DFT results

compound	space group	system	functional	remark	result
an isolated pair of neutral Be and Os atoms	-	lowest electronic state found, relative to the separate atoms	scalar-relativistic CCSD(T)	not checked against measurements; lacks spin-orbit coupling, which matters here	interaction potential at an internuclear distance of 1.3 Å 8.143 eV; interaction potential at an internuclear distance of 1.4 Å 4.195 eV; interaction potential at an internuclear distance of 1.5 Å 1.691 eV; interaction potential at an internuclear distance of 1.6 Å 0.154 eV
self-trapped-hole peroxide state (q = +2) in a-In-Ga-Zn-O with In:Ga:Zn = 5:1:3	-	charge +2, as a peroxide ion, with O bonded to Zn at 1.99 Å, In at 2.27 Å, In at 2.31 Å, and O bonded to Zn at 1.95 Å, In at 2.17 Å	r2SCAN	a learned potential made the glass; the holes would rather be in the valence band	r(O–O) 1.527 angstrom; highest local vibrational mode frequency of the defect (harmonic, frozen host) 826 cm-1; mean Bader charge on those oxygen atoms -0.72 e
aqueous reaction C6H18O3Si3 (SMILES C[Si]1(C)O[Si](C)(C)O[Si](C)(C)O1) + H2O → Si(OH)(CH3)2(OSi(CH3)2(OSi(OH)(CH3)2))	-	purely implicit solvation in pure water, undissociated molecules at 1 M	r2SCAN-D4/SMD//B3LYP-D4	checked against only a few measurements	free-energy change ΔG from reactants to products at 25 °C 14.7 kJ/mol
pristine Mo(110)	-	inhibitor layer of methanesulfonic acid (bound by MeSO3H → CH3SO3* + ½ H2), in-plane cell area 1.54 nm²	rev-vdW-DF2//r2SCAN+rVV10	r2SCAN+rVV10 missed its lab check on layers' densities and losses	mean reaction energy of the molecules added between 0 and 0.7 per nm² -2.50 eV; mean reaction energy of the molecules added between 0.7 and 1.3 per nm² -2.50 eV; mean reaction energy of the molecules added between 1.3 and 2 per nm² -2.52 eV; mean reaction energy of the molecules added between 2 and 2.6 per nm² -2.39 eV; mean reaction energy of the molecules added between 2.6 and 3.3 per nm² -2.45 eV; mean reaction energy of the molecules added between 3.3 and 3.9 per nm² -2.53 eV
BH2 on Rh(111) with 7.0 preadsorbed Cl atoms per nm²	-	slab cell with a surface area of 1.01 nm²	rev-vdW-DF2	-	net QTAIM charge on the adsorbate 0.20 e; work function shift upon adsorption 0.03 eV; ω_max of the adsorbate (harmonic) 2541 cm-1
monoclinic HfO2	P21/c	C on O's site next to C on O's site, charge -1, spin 1/2, on the O site with 4 Hf at a mean 2.20 Å and the O site with 3 Hf at a mean 2.08 Å, about C1 symmetry, nucleus: Hf with 6 O at 2.02 to 2.51 Å and 1 C at 2.23 Å, 2.23 Å from the atom with the most spin	DD-PBE0 on HSE06 geometries	hardly checked against measurements for such a metal; the orbital term is left out, and may be large; the isotropic part lacks core polarization	isotropic component of the ¹⁷⁷Hf hyperfine tensor -26.1 MHz; ¹⁷⁷Hf anisotropic hyperfine parameter b (A∥ = a + 2b) 2.79 MHz
amorphous InGaZnO4 generated with a cooling rate of 270 K/ps	-	O atom (bonded to 2 In and 2 Ga at 1.85 to 2.48 Å), defect-free quenched configuration #6	r2SCAN with semicore states	such values missed their lab check; a learned potential made the glass	C_Q (e²qQ/h) of ¹⁷O -2.04 MHz
an isolated pair of neutral Ge atoms	-	lowest electronic state found, the interaction energy over the bare nuclei's repulsion	scalar-relativistic r2SCAN	not checked against measurements	Coulomb screening factor for atoms 0.6 Å apart 0.0366; Coulomb screening factor for atoms 0.7 Å apart 0.0251; Coulomb screening factor for atoms 0.8 Å apart 0.0161; Coulomb screening factor for atoms 0.9 Å apart 0.0104; Coulomb screening factor for atoms 1 Å apart 0.00692; Coulomb screening factor for atoms 1.1 Å apart 0.00467
OH-terminated amorphous TiO2 (4.1 OH nm⁻²)	-	reaction MoCl5 → MoCl4* + Cl* at a full inhibitor layer of (dimethylamino)trimethylsilane (bound by SiMe3(NMe2) + H* → SiC3H9* + C2H7N; 3.4 per nm²), less one molecule per cell,, at a gas pressure of 10 Pa, in a 1.46 nm² simulation cell	transition-state theory on HSE06-D3(BJ)//r2SCAN+rVV10	not checked against measurements; from a constrained structure, not a true saddle; one patch of a glass that a learned potential made; with estimated vibrations	log10 of the forward rate constant from the adsorbed state (s⁻¹) at 400 °C 11.0
amorphous In-Ga-Zn-O (In:Ga:Zn = 1:1:4)	-	metal with a share of the trapped electrons at interstitial H (charge -1; with two electrons trapped on metals)	r2SCAN	such values missed their lab check, which had only other elements; a learned potential made the glass; some sites may ionize in a larger cell; some sites aren't minima in HSE06; some sites include a lasting rearrangement of the glass; most sites are probably less stable than at charge +1	mean absolute ¹¹⁵In NQCC (C_Q) for 16 sites occupied by In 301 MHz; ¹¹⁵In nuclear quadrupole coupling constant C_Q (absolute value, minimum over 16 indium sites) 165 MHz; maximum magnitude of the ¹¹⁵In quadrupolar coupling constant C_Q over 16 In sites 469 MHz; SD (1σ) of abs(C_Q) for ¹¹⁵In over 16 In sites 101 MHz; unsigned ¹¹⁵In QCC (C_Q), avg. of the 8 sites with In–O CN of 3 329 MHz; unsigned ¹¹⁵In QCC (C_Q), avg. of the 7 sites with In–O CN of 4 283 MHz
aqueous-phase reaction Ge(SiH3)2(OH)-GeH3 + F⁻ (Ge–Ge cleavage, SiGe cluster model)	-	3 additional explicit water molecules, 1 M etchant, direct pathway without adduct formation	PBE0-D3(BJ)/SMD//B3LYP-D4	this method missed its lab check	ΔG(separated reactants → reactant complex) at 25 °C 24.1 kJ/mol; relative free energy of the post-cleavage intermediate carrying a new group on its center (25 °C, sum of isolated reactants set to zero) 115.4 kJ/mol; relative Gibbs energy of TS2 (hydrogen transfer, 25 °C, separated reactants as zero) 130.8 kJ/mol; product-complex free energy at 25 °C, referenced to the free reactants 57.9 kJ/mol
t-phase Hf0.5Zr0.5O2 (P42/nmc) with 6.25% Sc (cation-site basis) and 1.56% compensating O vacancies (O-site basis)	-	lattice-matched to the polar phase's (001) plane under 0% biaxial strain, own minimum-energy orientation, cation disorder from a single Hf15Zr15Sc2O63 SQS	HSE06 on r2SCAN+rVV10 geometries	the same calculation in r2SCAN+rVV10 missed its lab check	energy above the polar Pca2_1 film 42.6 meV per formula unit